Q: What does PBEsol ΔSCF on r2SCAN+rVV10 geometries give for a surface Al atom (bonded to 3 N; 2.0 Å below the adsorbate-free surface's top heavy atom) beside intact adsorbed SiH2Cl2 on AlN(0001) with a 3:4 ratio of adsorbed F to top-layer Al (adsorption density 1.00 nm⁻²) (remark: its lab check passed, but had no case like this; the slab has an unscreened polarization field; the slab's own field lowers the top's lines by roughly 0.55 eV against the substrate's; its calibration, in a metal, may not carry over; at best metastable, as a reacted form is lower; a bond of the surface opens)?
A: The Al 2p3/2 binding energy (referenced to the vacuum level of the adsorbate-free surface, calibrated to one measured line) is 80.56 eV.

Q: What does HSE06 ΔSCF on r2SCAN+rVV10 geometries give for a surface Al atom (bonded to 3 O, and to Cl of the adsorbate; 0.7 Å above the adsorbate-free surface's top heavy atom) beside intact adsorbed WOCl4 on clean α-Al<sub>2</sub>O<sub>3</sub>(0001) slab (adsorption density 0.73 nm⁻²) (remark: its lab check passed, but had no case like this; partly dissociated, with a bond stretched by over 18%; its calibration, in a metal, may not carry over; at best metastable, as a reacted form is lower; a bond of the surface opens)?
A: The Al 2p3/2 binding energy (referenced to the vacuum level of the adsorbate-free surface, calibrated to one measured line) is 79.30 eV.

Q: What does PBEsol ΔSCF on r2SCAN+rVV10 geometries give for an Al atom (in AlCl2; bonded to 2 Cl, and to 2 O of the surface) of the adsorbed product of the step O-H* + AlCl3 → O-AlCl2* + HCl on amorphous HfO2 with 6.7 OH per nm² (coverage 0.84 per nm²) (remark: its lab check passed, but had no case like this; one small patch, and a learned potential made the glass; its calibration, in a metal, may not carry over; the product may have lower forms)?
A: The Al 2p3/2 binding energy (referenced to the vacuum level of the adsorbate-free surface, calibrated to one measured line) is 78.57 eV.